Simulation summary

r2SCAN predicts that V1 Zn5 Zr6 (Cmmm) has a Drude plasma energy ħΩ_p of 1.59 eV, a root-mean-square Fermi velocity of 1.78 ×10⁵ m/s, an interconnect figure of merit ρλ of 36.9 ×10⁻¹⁶ Ω m², a minimum plasma frequency of 1.46 eV, a maximum plasma frequency of 1.74 eV and a ρλ along the most favorable axis of 31.7 ×10⁻¹⁶ Ω m².
r2SCAN+rVV10 predicts that In1 La3 Se2 (Immm) has a Drude plasma energy ħΩ_p of 2.42 eV, a root-mean-square Fermi velocity of 4.85 ×10⁵ m/s, an interconnect figure of merit ρλ of 41.6 ×10⁻¹⁶ Ω m², a minimum plasma frequency of 2.15 eV, a maximum plasma frequency of 2.59 eV and a ρλ along the most favorable axis of 33.5 ×10⁻¹⁶ Ω m².
r2SCAN gives P2 Pd1 Ta1 (Pnma) a Drude plasma energy ħΩ_p of 2.90 eV, a root-mean-square Fermi velocity of 4.23 ×10⁵ m/s, an interconnect figure of merit ρλ of 28.2 ×10⁻¹⁶ Ω m², a minimum plasma frequency of 2.42 eV, a maximum plasma frequency of 3.24 eV and a ρλ along the most favorable axis of 23.2 ×10⁻¹⁶ Ω m².
r2SCAN predicts that Ag4 Au3 Ga1 (Immm) has a Drude plasma energy ħΩ_p of 7.62 eV, a root-mean-square Fermi velocity of 11.7 ×10⁵ m/s, an interconnect figure of merit ρλ of 10.1 ×10⁻¹⁶ Ω m², a minimum plasma frequency of 7.12 eV, a maximum plasma frequency of 8.09 eV and a ρλ along the most favorable axis of 9.03 ×10⁻¹⁶ Ω m².